First-principles data

* CdSnAsP in Cc, no. 9: r2SCAN+rVV10 rms atomic displacement of cadmium per Cartesian direction at 0 K 0.046 Å, rms atomic displacement of tin per Cartesian direction at 0 K 0.039 Å, rms atomic displacement of arsenic per Cartesian direction at 0 K 0.043 Å, rms atomic displacement of phosphorus per Cartesian direction at 0 K 0.051 Å
* Y4RuIn3 in P4/mmm, no. 123: r²SCAN intraband plasma frequency 3.48 eV, √⟨v_F²⟩ 5.15 ×10⁵ m/s, resistivity–mean free path product (ρλ) 23.1 ×10⁻¹⁶ Ω m², lowest free-carrier plasma energy 3.43 eV, maximum plasma energy ħω_p 3.58 eV, resistivity scaling figure of merit ρλ for the best axis 19.4 ×10⁻¹⁶ Ω m²
* Mn2Pt3Zn in P4/mmm, no. 123: r2SCAN + SOC magnetic anisotropy constant K 0.67 MJ/m³, magnetic anisotropy ΔE 0.18 meV per magnetic atom
* strontium nitride fluoride in Fd-3m, no. 227, O_F, growth conditions giving the lowest defect formation energy: r2SCAN with HSE06 band edges (remark: further charges may be stable) defect formation energy at mid-gap 0.54 eV
* Ca5SbP2 in I4/mcm, no. 140: r2SCAN+rVV10 hole effective mass in the ab plane 2.4 m_0, hole effective mass along c 0.71 m_0
* Pd5AuIn3 in P63/mcm: r²SCAN electric field gradient Vzz at Au -14.1 ×10²¹ V/m², EFG asymmetry parameter η at the Au site 0.00, magnitude of the Au quadrupole coupling constant 187 MHz, highest ν_NQR(Au) 93.5 MHz
* Ni5Rh4Cu in C2/m, no. 12: r2SCAN + SOC local orbital moment on Cu with [0.36 0 1] as the spin quantisation axis 0.006 μ_B, m_orb(Cu) for M ∥ b 0.005 μ_B
* BaAgAu2Zn in I-4m2, no. 119: r²SCAN electric field gradient Vzz at Au -18.5 ×10²¹ V/m², EFG asymmetry parameter η at the Au site 0.23, magnitude of the Au quadrupole coupling constant 244 MHz, highest ν_NQR(Au) 123 MHz